Simulation summary

vacant O site near the boundary between non-crystalline Y2O3 and non-crystalline SiO2, 5.3 Å into the amorphous Y2O3 from interface 1, at a site bonded to 3 Y
functional: HSE
remark: one site in one model; this method missed its lab check; includes rebonding
E − EV of amorphous Y2O3 for the vertical +1 → 0 transition: 4.94 eV
reorganization energy in the final charge state, q = +1 → 0: 0.86 eV
E − EV of amorphous Y2O3 for the vertical 0 → +1 transition: 3.07 eV
reorganization energy in the final charge state, q = 0 → +1: 1.00 eV
configuration-coordinate difference ΔQ between the +1 and 0 charge states: 6.9 amu^½ Å